Calculated properties

Q: What does hybrid DFT (HSE06) give for a defect pair of nitrogen incorporated on the oxygen sublattice and yttrium incorporated on the hafnium sublattice (N_O–Y_Hf) in monoclinic HfO2 (lowest-energy configuration for each charge state) (remark: not checked against measurements)?
A: The lowest principal value of the defect elastic dipole, q = +4, Fermi energy at the valence-band maximum (expansion positive) is 12.6 eV, the P_2 (principal elastic dipole components ordered P_1 ≤ P_2 ≤ P_3, positive = expansive), q = +4, E_F = E_VBM is 29.1 eV and the most positive principal value of the elastic dipole tensor for charge state +4, Fermi level pinned at the VBM (positive for an expansive defect) is 29.8 eV.